Calculated properties

Calculations on the (100) surface of monoclinic ordered Zr0.5Ti0.5O2 [C2/m] (18.2 Å slab) with DFT-PBEsol yield an electron affinity of 3.78 eV. Calculations on the (11-20) surface of trigonal InAuNiSn [P3m1] (4.1 Å slab) with DFT-r2SCAN (remark: doubtful: it includes the strain energy of another functional's geometry) yield a surface energy of 0.96 J/m2. With DFT-r2SCAN, we obtain for indium-site cadmium (site 1 of 2) in defect chalcopyrite zinc indium selenide (doped with 25% cadmium and biaxially strained by +0.75% in the (001) plane) a computed widest gap near the Fermi level of 1.491 eV and a computed gap between filled and empty levels of 0.000 eV. Measurements on undoped ZnIn2Se4 (defect chalcopyrite, I-4) find a band gap of 1.82 eV (photoelectric). With HSEsol, we obtain for a neutral chlorine vacancy in trigonal Ca2AsCl [P3m1] ((0001) biaxial strain ε = +1.5% (indexed on the ordered crystal's axes), 36 atoms per cell) a computed gap between filled and empty levels of 0.715 eV and a largest spin moment on one atom of 0.021 μB. Calculations on Bi substituting for Ti in Mn2TiSnO6 [R3] (1 in 4) with PBEsol+U yield a computed widest gap near the Fermi level of 1.465 eV and a computed gap between filled and empty levels of 0.131 eV. Calculations on phosphorus-site sulfur (3-fold site) in monoclinic GaB3N2P2 [Cm] (sublattice concentration 1/8) with PBE+D3(BJ) yield a lattice constant a of 11.39 Å, a lattice constant b of 3.056 Å, a lattice constant c of 5.290 Å, a mean distance from the doped site to its 3 nearest neighbours of 1.902 Å and a change in volume per atom of 0.073 %. With DFT-PBE, we obtain for the (0001) surface of hexagonal Pt2Si3 [P6_3/mmc] (12.0 Å slab) a work function of 4.29 eV. Calculations on neutral antisite zinc on the cadmium sublattice in trigonal ordered Mg0.25Cd0.25Zn0.5O [P3m1] (32-atom supercell, referenced to the pure elements) with SevenNet-l3i5 (machine-learned potential) yield a formation energy of -1.11 eV. Calculations on the (10-10) surface of rhombohedral HfTaC2 [R-3m] (5.6 Å slab) with PET-OMAD-S (machine-learned potential) yield a surface energy of 3.92 J/m2. Calculations on the (100) surface of MgZnO2 [Pmn21] (4.9 Å film) with DFT-PBE (remark: doubtful: it includes the strain energy of another functional's geometry) yield a surface energy of 1.34 J/m2. With DFT-PBEsol, we obtain for monoclinic ZrTi2N3 [C2/c] a volume of 10.2 Å³/atom. Calculations on neutral antisite tellurium on the titanium sublattice in trigonal TiSTe [P3m1] (27-atom supercell, referenced to the pure elements) with PBE+D3(BJ) yield a formation energy of 4.30 eV.